Calculated properties

At the RPBE on rescaled r²SCAN geometries level, a free-standing 0.77 nm thick (100) film of NiSi [Pnma] (12 atomic layers, both faces Si-terminated and cut 0.87 Å above the next Ni layer, with 5.4 H atoms/nm² adsorbed in an ordered layer on the top face) (remark: this method missed its lab check on elements' work functions) shows a work function (mean of the top and bottom faces) of 4.78 eV. According to r²SCAN+rVV10, a full inhibitor layer of FC6H4NH2 (bound by FC6H4NH2 → C6H5NF* + ½ H2) on clean (111) surface of copper (1.48 nm² cell, 5.4 molecules per nm²) (remark: the full layer is unfavourable at 200 °C and 100 Pa) has a work function of 5.11 eV. At the rev-vdW-DF2 level, a layer of (CH<sub>3</sub>)<sub>3</sub>CN adsorbed on the (001) face of beta-Mo<sub>2</sub>N terminated by both molybdenum and nitrogen (1.62 nm² cell) shows a work function (2.5 per nm²) of 3.24 eV, a mean Bader charge per adsorbate (2.5 per nm²) of -0.93 e, a work function (3.1 per nm²) of 3.08 eV, a mean Bader charge per adsorbate (3.1 per nm²) of -0.87 e, a work function (3.7 per nm²) of 3.08 eV and a mean Bader charge per adsorbate (3.7 per nm²) of -0.78 e. According to RPBE//r²SCAN+rVV10, Ru(0001), with a quarter layer of O in hcp hollows (2×2), after adsorbing 7.9 F per nm² (1.01 nm² cell) (remark: r2SCAN+rVV10 missed its lab check on level shifts) has a work function of 6.91 eV and a change in work function from the unmodified surface of 1.91 eV. According to RPBE//r²SCAN+rVV10, initially clean Al(110) after adsorption of 26.7 O atoms per nm² (0.90 nm² cell) (remark: a rebuilt layer, which a real surface needn't reach; r2SCAN+rVV10 missed its lab check on level shifts) has a work function of 4.43 eV and a change in work function from the unmodified surface of 0.40 eV. At the RPBE on rescaled r²SCAN geometries level, a freestanding 1.28-nm-thick (0001)-oriented thin film of tungsten carbide [P-6m2] (9 atomic layers, both faces W-terminated) (remark: this method missed its lab check on elements' work functions) shows a work function of 4.84 eV. According to rev-vdW-DF2, an adlayer of atomic Al on Al-terminated RuAl(100) (1.07 nm² cell) (remark: lies above a mixture of thinner and denser layers in rev-vdW-DF2) has a work function (3.7 per nm²) of 4.21 eV, a mean Bader charge per adsorbate (3.7 per nm²) of -0.07 e, a work function (5.6 per nm²) of 4.22 eV, a mean Bader charge per adsorbate (5.6 per nm²) of -0.06 e, a work function (7.4 per nm²) of 4.17 eV and a mean Bader charge per adsorbate (7.4 per nm²) of -0.03 e. At the r²SCAN+rVV10 level, one Ga atom on free-standing graphene bearing a double vacancy with 4 rim substitutions alternating between N and O (where it lands, in a periodic sheet of 70 atoms) shows a work function (on the atom's side) of 3.94 eV. At the r2SCAN level, a freestanding 0.78-nm-thick (001)-oriented thin film of molybdenum disilicide [I4/mmm] (6 atomic layers, both faces Si-terminated and cut 1.29 Å above the next Mo layer, with 9.7 F atoms/nm² adsorbed in an ordered layer on the top face) (remark: this method missed its lab check on elements' work functions) shows a work function (mean of the top and bottom faces) of 5.49 eV. According to r²SCAN+rVV10, initially bare TiN(100), after adsorbing 22.4 O per nm² (0.71 nm² cell) (remark: a rebuilt layer, which a real surface needn't reach; the slab may be too thin) has a work function of 4.97 eV and a change in work function from the unmodified surface of 2.17 eV. According to RPBE on rescaled r²SCAN geometries, a free-standing 1.12 nm thick (110) film of Mo [Im-3m] (5 atomic layers, with 7.1 H atoms/nm² adsorbed in an ordered layer on the top face) (remark: this method missed its lab check on elements' work functions) has a work function (mean of the top and bottom faces) of 4.39 eV. According to rev-vdW-DF2, a layer of atomic fluorine adsorbed on silicon-terminated C49-TiSi<sub>2</sub>(021) (cell axes ordered a < c < b) (1.36 nm² cell) (remark: the surface itself rearranges; at best metastable in rev-vdW-DF2; may be far too high, as forms that rebuild the surface were set aside) has a work function (22.1 per nm²) of 6.82 eV and a mean Bader charge per adsorbate (22.1 per nm²) of -0.84 e. At the r²SCAN+rVV10 level, Br adsorbed on clean NiAl(110), coverage 17.3 nm⁻² (0.92 nm² cell) (remark: a rebuilt layer, which a real surface needn't reach; this method missed its lab check on level shifts) shows a work function of 5.27 eV and a change in work function from the unmodified surface of 0.40 eV. According to rev-vdW-DF2, IrAl(110) slab with Al/Ir termination and a NH<sub>2</sub> adsorbate layer (1.02 nm² cell) (remark: lies above a mixture of thinner and denser layers in rev-vdW-DF2) has a work function (9.8 per nm²) of 2.95 eV and a mean Bader charge per adsorbate (9.8 per nm²) of -0.64 e. According to rev-vdW-DF2, single Zn adatom on a free-standing pristine 1H-TaS<sub>2</sub> monolayer (where it lands, in a periodic sheet of 48 atoms) has a work function (on the atom's side) of 5.51 eV. At the rev-vdW-DF2 level, CoSi(100) slab with Co/Si termination and a CN adsorbate layer (1.17 nm² cell) (remark: the surface itself rearranges; at best metastable in rev-vdW-DF2; lies above a mixture of thinner and denser layers in rev-vdW-DF2) shows a work function (10.2 per nm²) of 7.99 eV and a mean Bader charge per adsorbate (10.2 per nm²) of -0.85 e. At the PBEsol on rescaled r²SCAN geometries level, a freestanding 2.32-nm-thick (110)-oriented thin film of iridium [Fm-3m] (17 atomic layers) (remark: this method missed its lab check on elements' work functions) shows a work function of 5.01 eV. According to RPBE on rescaled r²SCAN geometries, a freestanding [110]-oriented nanowire, 1.65 nm in diameter, of tungsten disilicide [I4/mmm] (72 atoms per repeat, as W24Si48) (remark: this method missed its lab check on elements' work functions) has a work function of 4.35 eV. At the rev-vdW-DF2 level, an adlayer of AlF on Rh(211) (1.07 nm² cell) shows a work function (0.9 per nm²) of 5.64 eV, a mean Bader charge per adsorbate (0.9 per nm²) of 1.13 e, a work function (5.6 per nm²) of 5.31 eV, a mean Bader charge per adsorbate (5.6 per nm²) of 1.18 e, a work function (11.2 per nm²) of 4.99 eV and a mean Bader charge per adsorbate (11.2 per nm²) of 1.14 e. At the PBEsol on rescaled r²SCAN geometries level, a freestanding 0.63-nm-thick (100)-oriented thin film of tungsten [Im-3m] (4 atomic layers) (remark: this method missed its lab check on elements' work functions) shows a work function of 4.22 eV. According to r²SCAN+rVV10, pseudomorphic aluminum on a single layer of MoS<sub>2</sub> (2 monolayers) has a work function of 4.25 eV, a shortest distance from the first layer to substrate S of 2.41 Å, a Bader charge per atom of the first layer of 0.31 e and a magnitude of the top layer's Hirshfeld spin moment per atom of 0.00 μB. At the rev-vdW-DF2 level, a layer of adsorbed CH<sub>3</sub> on Si-terminated HfSi(210) (lattice parameters b < c < a) (1.07 nm² cell) shows a work function (10.3 per nm²) of 4.37 eV, a mean Bader charge per adsorbate (10.3 per nm²) of -0.55 e, a work function (11.2 per nm²) of 4.38 eV and a mean Bader charge per adsorbate (11.2 per nm²) of -0.54 e. According to PBEsol, a freestanding 1.06-nm-thick (10-10)-oriented thin film of cobalt [P6<sub>3</sub>/mmc] (10 atomic layers, both faces Co-terminated and cut 0.71 Å above the next layer) (remark: this method missed its lab check on elements' work functions) has a work function of 4.85 eV.